Calculated properties

* bare RuAl (110) substrate, C atom (bonded to H, 2 C and Ru, and to Ru of the surface) of intact adsorbed (2,4-dimethylpentadienyl)(ethylcyclopentadienyl)ruthenium, coverage 1.00 per nm²: RPBE ΔSCF on r2SCAN+rVV10 geometries (remark: its lab check passed, but had no case like this; partly dissociated, with a bond stretched by over 18%) binding energy of the C 1s photoemission line (zero at the Fermi level, calibrated using one measured line) 284.86 eV
* wurtzite beryllia (P6₃mc), Hᵢ, net spin 0 μB at charge +1 and 1 μB at charge 0, in a metastable form at charge +1: DFT-HSE06 (remark: one charge is never the lowest (negative U)) ΔQ (+1/0) 1.63 amu^½ Å, largest atomic displacement between the +1 and 0 charge states 0.87 Å
* rhombohedral ordered PbZr₀.₅Ti₀.₅O₃ (R3m), Ir_Ti, with the pure elements as reservoirs: DFT-HSE06 (remark: a hybrid suits this metal reservoir poorly; not checked against measurements) E_f(q = -1, EF = E_VBM) 9.65 eV, E_f(q = -5, EF = E_VBM) 22.21 eV
* aluminum arsenide, Te_As-Be_Al associate, charge 0, C3v symmetry, atom: the defect's Be, with 3 As and 1 Te as neighbours: DFT-r2SCAN largest principal self-force constant with all other atoms frozen 7.51 eV/Å², intermediate principal value of the onsite force-constant tensor Φii (all other atoms clamped) 7.50 eV/Å², on-site force constant along the softest direction (all other atoms fixed) 4.44 eV/Å²
* otherwise H-covered Si(110), band of the umbrella of SiH3 bonded to Si (one mode per cell) at the reacting site after the step Si2H6(g) → Si2H5* + H* (at two bonded surface atoms (bare Si and bare Ge)), 1.3 nm² cell: r2SCAN+rVV10 (remark: not checked against measurements; the product may have lower forms) infrared intensity per cell for polarization perpendicular to the surface 30 km/mol
* Ge–O bond cleavage in Ge(OH)₃-OSiH₃ (a cluster model of SiGe oxide) by HF in aqueous solution, no further explicit waters, etchant at 1 mol/L, associative path: r2SCAN-D4/SMD//B3LYP-D4 (remark: this method missed its lab check) Gibbs free energy of the reactant complex relative to the separated reactants at 25 °C 3.0 kJ/mol, G_rel of the Ge–F bond-forming, H-transfer transition state TS1 (25 °C, zero at separated reactants) 58.5 kJ/mol, relative Gibbs energy of intermediate 1 (adduct, 25 °C, separated reactants = 0) -17.0 kJ/mol, ΔG(separated reactants → TS2) at 25 °C (H transfer) 54.9 kJ/mol, Gibbs free energy change from the separated reactants to the second intermediate, an adduct, at 25 °C 3.1 kJ/mol, relative Gibbs energy of TS3 (Ge-O scission, 25 °C, separated reactants = 0) 4.2 kJ/mol
* [12̄10](101̄6) symmetric tilt GB (tilt axis, then GB plane) in hcp Hf: r2SCAN + Landauer transport (remark: this method missed its lab check; may not be converged) resistance-area product 3.32 fΩ m², mean probability of electron backscattering at the interface 65.6 %, G/A (Landauer) 0.1976 ×10¹⁵ S/m²
* interstitial O in amorphous In-Ga-Zn oxide (In:Ga:Zn = 2:1:1), at a site where it rests at charge 0 as a peroxide ion, with O bonded to In at 2.25 Å, In at 2.34 Å, and O bonded to In at 2.23 Å, In at 2.29 Å, In at 2.30 Å: DFT-HSE06 (remark: a learned potential made the glass; not checked against measurements, and a related check on crystals missed; the RPA puts such levels lower in energy; one site in one model; includes a lasting rearrangement of the glass) (-2/0) defect level below the bottom of the conduction band 0.79 eV
* baddeleyite-type hafnium dioxide, Zr_Hf-Sn_Hf associate, charge 0: DFT-r2SCAN Bader charge on a single O atom at 0.7 Å from the defect centre -1.29 e, Bader charge on a single O atom at 2.3 Å from the defect centre -1.30 e, q_Bader(O) for one atom 2.4 Å from the defect center (lower of 2 distinct values at this distance) -1.36 e, partial charge q from Bader analysis of one O atom 2.4 Å away from the defect center, the higher in signed value of 2 types there -1.29 e, Bader charge on a single Hf atom at 2.8 Å from the defect centre 2.65 e, q_Bader(O) for one atom 2.9 Å from the defect center (lower of 2 distinct values at this distance) -1.36 e
* Li/V co-doped zinc-blende AlN (8.33% Li and 8.33% V, as fractions of cation sites), stress-free, one quasi-random Al40Li4V4N48 cell: DFT (LDA) (remark: not checked against measurements; an electronic state is unsure) lattice parameter a 4.357 Å
* germanium, Au_Ge, at the measured lattice, charge 0, spin 1/2, about Cs symmetry, nucleus: Au with 4 Ge at 2.42 to 2.48 Å, part of the defect, 2.48 Å from the atom with the most spin: PBEsol on HSE06 geometries (remark: transition-metal guests' couplings missed their lab check; sensitive to the k-mesh; rough, as it's sensitive to the k-mesh; the orbital term is left out, and may be large) isotropic HFCC of gold-197 -8.62 MHz, dipolar part T of the ¹⁹⁷Au hyperfine coupling (A∥ = a_iso + 2T) 9.62 MHz
* uncoated RuO₂(110) substrate, ordered monolayer of the phosphonic acid C18H39O3P (R-PO(OH)2 → RPO3H* + H*, R = octadecyl, H* on a surface anion), 5.1 molecules per nm², 2 per cell: rev-vdW-DF2 (remark: not checked against measurements; r2SCAN+rVV10's magnetism here may be an artefact) work function of the bare surface 5.68 eV
* bare monoclinic ZrO2(-111), C atom (bonded to 3 H and Si; one of 3 alike) of intact adsorbed SiMe3(NMe2), coverage 0.75 per nm²: r2SCAN ΔSCF on r2SCAN+rVV10 geometries (remark: not checked against measurements) C 1s core-level shift relative to C bonded to 3 H and one Si in gas-phase SiMe3(NMe2) 0.16 eV
* Ga impurity at the bcc-Mo Σ19(116)[11̄0] STGB, substituting on the most open Mo site, one solute atom per 0.61 nm²: DFT-r2SCAN (remark: this method missed its lab check) energy change on moving the solute from a substitutional site in bulk Mo to the segregation site -0.25 eV
* InAlP2 (P-4m2), interstitial Cu: r2SCAN with HSE06 band edges + a hydrogenic model with r2SCAN's band mass (remark: a lower state may be missing; less sure for a partly filled d or f shell) (0/+1) defect level above the top of the valence band 2.22 eV, (0/+1) defect level below the bottom of the conduction band 0.05 eV
* α-cristobalite SiO₂(101) with a single-silanol surface concentration of 4.9 × 10¹⁴ cm⁻², reaction O-H* + B(NMe2)3 → O-B(NMe2)2* + HNMe2 (first ligand exchange), 1.63 nm² cell: r2SCAN+rVV10 (remark: not checked against measurements) E(pre-reaction complex) − E(surface) − E(gas-phase reactant) -0.83 eV, E_rxn (non-interacting reactants to non-interacting products) -0.48 eV, reaction energy ΔE at the best site sampled, with reactants and products at infinite separation -0.75 eV, pre-desorption reaction energy E_rxn (vs. separated reactants) -0.73 eV, ΔE_des (gaseous product) 0.26 eV
* indium(III) phosphide, Inᵢ, in its lowest form at each charge: DFT-HSE06 (+2/+1) charge transition level above the VBM at -1.5% hydrostatic volume change 0.830 eV, (+2/+1) charge transition level above the VBM at +1.5% hydrostatic volume change 0.828 eV, CTL (+2/+1) referenced to the valence band edge, -2% in-plane biaxial strain on (001) 0.750 eV, CTL (+2/+1) referenced to the valence band edge, +2% in-plane biaxial strain on (001) 0.696 eV, Fermi level above EV at which the stable charge state changes between +2 and +1, at -1% strain under uniaxial stress along [110] 0.777 eV, Fermi level above EV at which the stable charge state changes between +2 and +1, at +1% strain under uniaxial stress along [110] 0.795 eV
* third TS in the aqueous-phase cleavage of the Si-N bond of SiF₃-N(SiH₃)₂ (a cluster model of silicon nitride) by F⁻ ion, 4 further explicit waters, etchant at 1 mol/L, associative path; at this point: 3 H transfers: ωB97M-V/SMD//B3LYP-D4 Si-N Wiberg bond order (bond to the leaving group) 0.52, net atomic charge of the silicon centre from intrinsic atomic orbitals 1.92 e, IAO partial charge of the leaving nitrogen atom -1.30 e
* rutile germanium oxide (P4₂/mnm), As_Ge-As_Ge associate, charge +1, spin 1/2, about C2v symmetry, nucleus: O with 3 Ge at 1.87 to 1.90 Å, 4.34 Å from the atom with the most spin, mean of 2 alike: r2SCAN on HSE06 geometries (remark: this charge is never the stable one; in a test radical the isotropic part was over 25% off the all-electron value) isotropic hyperfine parameter a for ¹⁷O -20.6 MHz, anisotropic part b of the ¹⁷O hyperfine interaction (A∥ = a_iso + 2b) -1.33 MHz
* gaseous Ni(CO)2(NH3), name: amminedicarbonylnickel: G0W0@ωB97X-D3(BJ)//ωB97X-D3(BJ) (remark: not checked against measurements) binding energy of occupied level 1, counted from the highest, with levels of like energy grouped 7.0 eV, binding energy of occupied level 2, counted from the highest, with levels of like energy grouped 7.2 eV, binding energy of occupied level 3, counted from the highest, with levels of like energy grouped 7.4 eV, binding energy of occupied level 4, counted from the highest, with levels of like energy grouped 7.4 eV, binding energy of occupied level 5, counted from the highest, with levels of like energy grouped 7.7 eV, binding energy of occupied level 6, counted from the highest, with levels of like energy grouped 13.2 eV
* HfOF₂ in the amorphous phase, ligand transfer F* + Al(CH3)3 → CH3* + AlF(CH3)2, which hands CH3 to a top Hf atom (originally bonded to 6 F), 1.39 nm² cell: ωB97M-V//r2SCAN+rVV10 (remark: r2SCAN+rVV10 missed its lab check on barriers; a higher saddle may lie on the way; a more strongly bound state lies off this path; one site of one small amorphous model; the barrier may be largely the molecule's release from another site) Ea,overall (largest rise from any state to a later one, incl. desorption) 2.00 eV
* bare GaN(10-10), surface Ga atom (bonded to 4 N, and to Al of the adsorbate; 1.1 Å below the adsorbate-free surface's top heavy atom) beside reacted AlEt3 (split into C2H5Al (on Ga and N) and 2 × C2H5 (on Ga)), coverage 1.01 per nm²: r2SCAN ΔSCF on r2SCAN+rVV10 geometries (remark: its lab check passed, but had no case like this; other products may be lower) Ga 2p3/2 binding energy shift relative to the substrate peak 0.21 eV, initial-state Ga 2p3/2 chemical shift referenced to the substrate signal 0.25 eV, core-hole screening contribution to the Ga 2p3/2 BE shift relative to the substrate signal -0.04 eV
* hexagonal La2O3 (P-3m1), Hf on La's site next to a vacancy of O, in its lowest form at each charge: DFT-r2SCAN (remark: the supercell may bias an open shell's anisotropy; not checked against measurements) formation energy shift per percent of tensile biaxial (001) strain, q = +2, at EF = EV 268 meV/%, lowest slope of formation energy vs. tensile strain among defect orientations, uniaxial stress along [100], charge +2, Fermi level at the valence band maximum 50 meV/%, maximum strain derivative of the defect formation energy over orientations, uniaxial tension along [100], charge state +2, Fermi level at the VBM 54 meV/%
* Hf_1 on Rh(110): DFT-PBEsol (remark: the adatom is metastable, as it's lower once it enters or rearranges the surface) energy change when the adatom swaps with a surface atom -0.433 eV